Calculated properties

- monoclinic CoFeO₄H₂ [P2₁/c], element: Fe: PBEsol+U+V (U and V by linear response) fundamental gap from Hubbard-corrected PBEsol (PBEsol+U+V) 2.19 eV
- orthorhombic Fe₂CoSe₄ [Pban], element: Fe: PBEsol+U+V (U and V by linear response) fundamental gap from Hubbard-corrected PBEsol (PBEsol+U+V) 0.62 eV
- cubic ZnCu₂O₄ [Fd3̄m], element: Cu: PBEsol+U+V (U and V by linear response) fundamental gap from Hubbard-corrected PBEsol (PBEsol+U+V) 0.51 eV
- Ca4CoO5 [R-3m], element: Co: PBEsol+U+V (U and V by linear response) fundamental gap from Hubbard-corrected PBEsol (PBEsol+U+V) 3.51 eV
- orthorhombic VO (vanadium monoxide) [Pbcm], element: V: PBEsol+U+V (U and V by linear response) fundamental gap from Hubbard-corrected PBEsol (PBEsol+U+V) 3.49 eV
- monoclinic Fe₂TiO₅ (ferric titanate) [Cc], element: Fe: PBEsol+U+V (U and V by linear response) fundamental gap from Hubbard-corrected PBEsol (PBEsol+U+V) 3.05 eV [measured: Fe2TiO5 (pseudobrookite, Cmcm): band gap 2.3 eV (single crystal, approximate value)]
- cubic TiCr₂O₄ [Fd3̄m], element: Ti: PBEsol+U+V (U and V by linear response) fundamental gap from Hubbard-corrected PBEsol (PBEsol+U+V) 1.44 eV
- tetragonal MnLiRbO₂ [I4̄m2], element: Mn: PBEsol+U+V (U and V by linear response) fundamental gap from Hubbard-corrected PBEsol (PBEsol+U+V) 1.78 eV
- tetragonal CrBaCl₄ [I4/mcm], element: Cr: PBEsol+U+V (U and V by linear response) fundamental gap from Hubbard-corrected PBEsol (PBEsol+U+V) 3.85 eV
- trigonal PtNi₂BaO₆ [P312], element: Ni: PBEsol+U+V (U and V by linear response) fundamental gap from Hubbard-corrected PBEsol (PBEsol+U+V) 1.63 eV
- trigonal CsFeS₂O₈ [P3̄], element: Fe: PBEsol+U+V (U and V by linear response) fundamental gap from Hubbard-corrected PBEsol (PBEsol+U+V) 3.31 eV